Computed values

Compound	Symmetry	Case	Theory	Remark	Result
SnGeS$_{2}$Se$_{2}$	#16	-	r²SCAN+D3(BJ)	-	hole mass (harmonic mean over directions) 3.323 m_e; energy of mixing from SnSSe and GeSSe in the Pccm structure 2.712 meV/atom
Sn$_{3}$Ge$_{4}$SeTe$_{6}$	#8	neutral vacant Ge site (site 1 of 4), 42 atoms per supercell, pure elements as reference	DFT (PBEsol)	-	formation energy 0.38 eV
Y$_{3}$Co	#62	-	hybrid DFT (HSE06)	-	density of states within about 0.4 eV of the Fermi level 0.824 states/eV per atom
Zr$_{3}$SiN(100)	#63	5.1 Å thick film	DFT (LDA)	-	calculated band gap 0.00 eV
SrSc$_{2}$O$_{4}$ (strontium scandate)	#227	Hg dopant on a Sc site, 1-in-8 replacement	optB88-vdW	-	net spin moment of the cell 1 μB; largest spin moment on one atom 0.185 μB
LaAgAl4Ge2	R-3m	(10-10) surface, 6.1 Å film	DFT (r2SCAN)	doubtful	density of states within about 0.2 eV of the Fermi level 0.296 states/eV per atom
Ba$_{2}$Bi(100)	#139	10.4 Å thick film	DFT (PBEsol)	-	density of states within about 0.2 eV of the Fermi level 0.703 states/eV per atom
SrCaPd6Ga	Cm	-	DFT (r2SCAN)	-	bulk modulus 104 GPa